Computed values

- bismuth telluride Bi2Te3, free-standing 2D crystal: PBE0@PBE calculated smallest direct gap 2.171 eV
- calcium magnesium telluride Ca4MgTe5 (R-3m), at 6 GPa: HSE06 hybrid DFT calculated smallest direct gap 3.021 eV
- aluminum bismuth telluride AlBiTe (Pnma): B3PW91 calculated smallest direct gap 2.022 eV, median energy of the optical transitions 4.314 eV
- Cs2LiRhF6 (P-3m1), +1% uniaxial strain along [11-20]: DD-r²SCANH calculated smallest direct gap 7.838 eV
- La4N2O3 (C2/m), +1.6% (001) biaxial strain: DFT (PBEsol) calculated smallest direct gap 1.711 eV
- Al2CF2 (R-3m): GW (G0W0@r²SCAN) calculated smallest direct gap 3.107 eV
- lanthanum silver selenide LaAg5Se4 (C2/m), ε_biax = +1.6% in the (100) plane, all other strains zero: r2SCAN meta-GGA (remark: doubtful: the gap is so narrow that the bands may be crossed or inverted) calculated smallest direct gap 0.073 eV
- lanthanum hafnium oxide La2Hf2O7 (P21), constrained to the La2Ti2O7 lattice: DD-RSH-CAM+SOC calculated smallest direct gap 6.776 eV
- lead sulfide PbS (R3m): HISS calculated smallest direct gap 2.613 eV, hole mass (harmonic mean over directions) 0.568 m_e; vs measured: PbS (Fm-3m): hole mass = 0.1 m_e; PbS (rocksalt, Fm-3m): smallest direct gap = 0.41 eV (300 K)
- C8H9NSe (P-1), at 1.5 GPa: DFT-LDA calculated smallest direct gap 1.770 eV
- XeF2 (I4/mmm), at 8 GPa: B1WC calculated smallest direct gap 3.543 eV
- Sr2In2O2S3 (C2/m): EV93 calculated smallest direct gap 2.405 eV